DFT results

| Compound | Symmetry | System | Method | Result |
|---|---|---|---|---|
| IrO9Se3 | No. 9 | 193Ir nuclear gamma resonance (NGR) spectrum | r2SCAN+rVV10 | quadrupolar splitting for Ir -2.80 mm/s; electric field gradient V_zz at Ir -16.9 ×10²¹ V/m²; iridium electric field gradient (EFG) asymmetry parameter 0.66 |
| AuBiO2 | No. 11 | 197Au nuclear gamma resonance (NGR) spectrum | DFT (r2SCAN) | quadrupolar splitting for Au -3.81 mm/s; electric field gradient V_zz at Au -35.9 ×10²¹ V/m²; gold electric field gradient (EFG) asymmetry parameter 0.05 |
| Au2Ag3Ca3 | No. 189 | 197Au nuclear gamma resonance (NGR) spectrum | DFT (r2SCAN) | quadrupolar splitting for Au 2.30 mm/s; electric field gradient V_zz at Au 21.6 ×10²¹ V/m²; gold electric field gradient (EFG) asymmetry parameter 0.00 |
| AuPdLa | No. 63 | 197Au nuclear gamma resonance (NGR) spectrum | DFT (r2SCAN) | quadrupolar splitting for Au -1.48 mm/s; electric field gradient V_zz at Au -13.9 ×10²¹ V/m²; gold electric field gradient (EFG) asymmetry parameter 0.12 |
| ordered Ba0.25Ca0.75Au | No. 123 | 197Au nuclear gamma resonance (NGR) spectrum | DFT (r2SCAN) | quadrupolar splitting for Au 0.83 mm/s; electric field gradient V_zz at Au 7.54 ×10²¹ V/m²; gold electric field gradient (EFG) asymmetry parameter 0.48 |
| Pd3IrGe4 | No. 6 | 193Ir nuclear gamma resonance (NGR) spectrum | DFT (r2SCAN) | quadrupolar splitting for Ir -1.54 mm/s; electric field gradient V_zz at Ir -9.24 ×10²¹ V/m²; iridium electric field gradient (EFG) asymmetry parameter 0.70 |
| Zn6AuAg2 | No. 15 | 197Au nuclear gamma resonance (NGR) spectrum | DFT (r2SCAN) | quadrupolar splitting for Au -1.17 mm/s; electric field gradient V_zz at Au -10.7 ×10²¹ V/m²; gold electric field gradient (EFG) asymmetry parameter 0.46 |
| IrRhTi2 | No. 225 | 193Ir nuclear gamma resonance (NGR) spectrum | DFT (r2SCAN) | quadrupolar splitting for Ir -0.03 mm/s |
| AuRuLa2 | No. 38 | 197Au nuclear gamma resonance (NGR) spectrum | DFT (r2SCAN) | quadrupolar splitting for Au 2.28 mm/s; electric field gradient V_zz at Au 20.6 ×10²¹ V/m²; gold electric field gradient (EFG) asymmetry parameter 0.49 |
| GaNbIr2 | No. 123 | 193Ir nuclear gamma resonance (NGR) spectrum | DFT (r2SCAN) | quadrupolar splitting for Ir 0.72 mm/s; electric field gradient V_zz at Ir 4.64 ×10²¹ V/m²; iridium electric field gradient (EFG) asymmetry parameter 0.00 |
| In6IrSr2 | No. 164 | 193Ir nuclear gamma resonance (NGR) spectrum | DFT (r2SCAN) | quadrupolar splitting for Ir -1.16 mm/s; electric field gradient V_zz at Ir -7.53 ×10²¹ V/m²; iridium electric field gradient (EFG) asymmetry parameter 0.00 |
| Al3Ir2Mg2 | No. 12 | 193Ir nuclear gamma resonance (NGR) spectrum | DFT (r2SCAN) | quadrupolar splitting for Ir -3.56 mm/s; electric field gradient V_zz at Ir -22.6 ×10²¹ V/m²; iridium electric field gradient (EFG) asymmetry parameter 0.36 |
| AuSn2As | R-3m | 197Au Mössbauer spectrum | DFT (r2SCAN) | quadrupolar splitting for Au -0.87 mm/s; electric field gradient V_zz at Au -8.20 ×10²¹ V/m²; gold electric field gradient (EFG) asymmetry parameter 0.00 |
| Al3Au2IrZr2Hf | No. 38 | 197Au nuclear gamma resonance (NGR) spectrum | DFT (r2SCAN) | quadrupolar splitting for Au -1.07 mm/s; electric field gradient V_zz at Au -9.94 ×10²¹ V/m²; gold electric field gradient (EFG) asymmetry parameter 0.28 |
| AuPCl4 | P21/c | 197Au Mössbauer spectrum | r2SCAN+rVV10 | quadrupolar splitting for Au -5.35 mm/s; electric field gradient V_zz at Au -49.4 ×10²¹ V/m²; gold electric field gradient (EFG) asymmetry parameter 0.36 |
| Ba3Au2Sn7 | Cmmm | 197Au Mössbauer spectrum | DFT (r2SCAN) | quadrupolar splitting for Au 0.33 mm/s; electric field gradient V_zz at Au 3.05 ×10²¹ V/m²; gold electric field gradient (EFG) asymmetry parameter 0.30 |
| Ga3AuCa3Ge2 | No. 189 | 197Au nuclear gamma resonance (NGR) spectrum | DFT (r2SCAN) | quadrupolar splitting for Au -0.26 mm/s; electric field gradient V_zz at Au -2.50 ×10²¹ V/m²; gold electric field gradient (EFG) asymmetry parameter 0.00 |
| Au4Sb | I4/m | 197Au Mössbauer spectrum | DFT (r2SCAN) | quadrupolar splitting for Au 0.51 mm/s; electric field gradient V_zz at Au 4.62 ×10²¹ V/m²; gold electric field gradient (EFG) asymmetry parameter 0.50 |
| IrCoGe | No. 62 | 193Ir nuclear gamma resonance (NGR) spectrum | DFT (r2SCAN) | quadrupolar splitting for Ir 1.17 mm/s; electric field gradient V_zz at Ir 7.57 ×10²¹ V/m²; iridium electric field gradient (EFG) asymmetry parameter 0.09 |
| Sn2IrSr | No. 63 | 193Ir nuclear gamma resonance (NGR) spectrum | DFT (r2SCAN) | quadrupolar splitting for Ir -1.51 mm/s; electric field gradient V_zz at Ir -9.77 ×10²¹ V/m²; iridium electric field gradient (EFG) asymmetry parameter 0.16 |
| IrAuBr4 | No. 15 | 193Ir nuclear gamma resonance (NGR) spectrum | r2SCAN+rVV10 | quadrupolar splitting for Ir 0.81 mm/s; electric field gradient V_zz at Ir 5.28 ×10²¹ V/m²; iridium electric field gradient (EFG) asymmetry parameter 0.01 |
| Ga4AuCu3Ca2 | No. 115 | 197Au nuclear gamma resonance (NGR) spectrum | DFT (r2SCAN) | quadrupolar splitting for Au 0.15 mm/s; electric field gradient V_zz at Au 1.45 ×10²¹ V/m²; gold electric field gradient (EFG) asymmetry parameter 0.00 |
| SnAuMg2La | No. 107 | 197Au nuclear gamma resonance (NGR) spectrum | DFT (r2SCAN) | quadrupolar splitting for Au -1.15 mm/s; electric field gradient V_zz at Au -10.8 ×10²¹ V/m²; gold electric field gradient (EFG) asymmetry parameter 0.00 |
| NbRuAu | Cmcm | 197Au Mössbauer spectrum | DFT (r2SCAN) | quadrupolar splitting for Au -0.38 mm/s; electric field gradient V_zz at Au -3.13 ×10²¹ V/m²; gold electric field gradient (EFG) asymmetry parameter 0.93 |